Computed values

Formula	Symmetry	Case	Functional	Remark	Result
LaNiO2	P4/mmm	Ba substituting for La, 1 in 8	r2SCAN	doubtful	total magnetization of the cell 6.596 μB; maximum local spin moment 0.827 μB
Sc3MnAl3Si2	P31m	Sb_Si defect, 1 out of 6	optB88-vdW	not the ground state; doubtful	total magnetization of the cell 3.517 μB
Li2NiO2	P-3m1	(0001) surface, 9.9 Å film	r2SCAN	-	IP 2.9 eV
V5Ge	Cmmm	(010) slab, 18.4 Å thick	optB88-vdW	doubtful: it includes the strain energy of another functional's geometry	surface energy per unit area 3.1 J m-2
LaMn2BSi2	P4/mmm	Ga substituting for B, 1 in 4	r²SCAN+rVV10	-	substitution energy 1.4 eV
Sr2Au4GaAl3	P-4m2	-	PBEsol	-	density of states N(E) averaged over approximately EF ± 0.4 eV 0.456 states/eV per atom
SnHgS2	R-3m	-	rMS-RPBEl	-	calculated min. direct gap 0.704 eV
PtAu5Cu6	Immm	-	HSE06	-	calculated band-gap energy 0.0 eV